DFT results

With PET-OMat-S (machine-learned potential), we obtain for InGa3P4 [P3m1] an atomic volume of 22.2 A^3/atom.